Computed values

5-layer stack of MoS2 in AbA BaB CbC BaB AbA stacking, sites labeled bottom to top, uppercase for anions and lowercase for cations / rev-vdW-DF2 with spin-orbit coupling (remark: not checked against measurements) / zone-center VBM energy with the top-side vacuum level set to zero: -5.551 eV / projected weight of the highest-energy valence band state on layer 1 from the bottom: 6 % / projected weight of the highest-energy valence band state on layer 2 from the bottom: 27 % / projected weight of the highest-energy valence band state on layer 3 from the bottom: 35 % / projected weight of the highest-energy valence band state on layer 4 from the bottom: 27 % / projected weight of the highest-energy valence band state on layer 5 from the bottom: 6 %
2L WSe2 (3R, AbA/BcB), ε_biaxial = -1%, registry given bottom first, anions in caps / rev-vdW-DF2 (remark: not checked against measurements) / valence band edge Ev relative to the vacuum above the top surface: -5.282 eV / conduction band edge with respect to the vacuum level above the slab: -3.926 eV
5-layer stack of BN in Ab Ca Bc Ca Ab stacking, sites labeled bottom to top, uppercase for anions and lowercase for cations / optB86b-vdW (remark: not checked against measurements) / valence band edge Ev relative to the vacuum above the top surface: -5.772 eV / conduction band edge with respect to the vacuum level above the slab: -1.572 eV
5-layer stack of WS2 in AbA BcB CbC BcB AbA stacking, sites labeled bottom to top, uppercase for anions and lowercase for cations / optB86b-vdW (remark: not checked against measurements) / valence band edge Ev relative to the vacuum above the top surface: -5.286 eV / conduction band edge with respect to the vacuum level above the slab: -4.186 eV